- non-crystalline SiO2 carrying 4.1 Si-CH3 terminations per nm² of surface, C atom (in C2H4O; bonded to H, O and C, and to C of the surface) of reacted MeCHO (turned into C3H7O (with CH3 from the slab, on Si)), coverage 0.69 per nm²: HSE06 ΔSCF on r²SCAN+rVV10 geometries (remark: its lab check passed, but had no case like this; one small patch, and a learned potential made the glass; other products may be lower) E_B(C 1s) (adsorbate-free surface E_vac = 0, calibrated to one experimental line) 291.31 eV